r²SCAN predicts that Ga-vacancy-assisted migration of Ga-site La in wurtzite GaN (path: the lowest for long-range travel within one plane, charge -3) (remark: a rival form or path lies close; it may have changed its form; not checked against measurements) has a migration barrier at -2% biaxial strain in the (001) plane of 2.831 eV.